Calculated properties

LDA gives tetragonal Ca1 Nb2 O6 Pb1 in P4/mmm, #123 (remark: doubtful: it includes the strain energy of another functional's geometry) an energy relative to the P4mm structure of 6.48 meV/atom. r2SCAN gives cubic PbZrO3 in Pm-3m, #221 (input space group Pmmm, No. 47) an energy relative to the P4mm structure of 50.03 meV/atom. LDA predicts that cubic BaTiO3 in Pm-3m has an energy relative to the P4mm structure of 1.41 meV/atom. PBEsol gives tetragonal O6 Pb1 Sr2 Ti1 in I4/m, #87 an energy relative to the P4mm structure of -45.27 meV/atom. LDA predicts that cubic K2 Nb1 O6 Ta1 in Fm-3m, #225 (remark: doubtful: it includes the strain energy of another functional's geometry) has an energy relative to the P4mm structure of 0.12 meV/atom. revPBE predicts that rhombohedral O3 Sr1 Ti1 in R3m, #160 (remark: doubtful: it includes the strain energy of another functional's geometry) has an energy relative to the P4mm structure of -0.76 meV/atom. LDA gives cubic PbTiO3 in Pm-3m, #221 (input space group Pmmm, No. 47) (remark: doubtful: it includes the strain energy of another functional's geometry) an energy relative to the P4mm structure of 11.52 meV/atom. PET-OMAD-S (machine-learned potential) gives rhombohedral Hf1 O3 Sr1 in R3m, #160 an energy relative to the P4mm structure of 0.01 meV/atom. PBEsol predicts that CaTiO3 in R3m has an energy relative to the P4mm structure of 6.13 meV/atom. rigid-ion Morse (force field) predicts that tetragonal Ba2 O6 Ti1 Zr1 in P4mm, #99 (starting from the monoclinic Cm structure) has an energy relative to the P4mm structure of 0.00 meV/atom. MACE-MPA-0 (machine-learned potential) gives tetragonal Ag1 In1 in P4mm, #99 (Cmm2 starting geometry) an energy relative to the P4mm structure of 0.00 meV/atom. MACE-MPA-0 (machine-learned potential) gives rhombohedral Fe1 Ni1 in R-3m, #166 an energy relative to the P4mm structure of 49.83 meV/atom. r2SCAN predicts that cubic Ba2 O6 Sn1 Ti1 in Fm-3m, #225 has an energy relative to the P4mm structure of -0.90 meV/atom.